First-principles data

ωB97X-D3(BJ) run on an intermediate of the gas-phase ligand exchange Pt(acac)2 + Al(CH3)2Cl → Pt(acac)Cl + Al(acac)(CH3)2, singlet, with both the old and the new bonds; acac: acetylacetonate finished: Pt-O internuclear distance for the bond broken in going from reactants to products = 2.01 angstrom, Mayer bond order for the platinum–oxygen bond that undergoes cleavage in the reaction = 0.49, Al-Cl internuclear distance for the bond broken in going from reactants to products = 2.36 angstrom, Mayer bond order for the aluminum–chlorine bond that undergoes cleavage in the reaction = 0.59, Pt–Cl distance (bond formed in the reaction) = 2.30 angstrom, bond order (Mayer) of the Pt–Cl bond formed on going from reactants to products = 0.62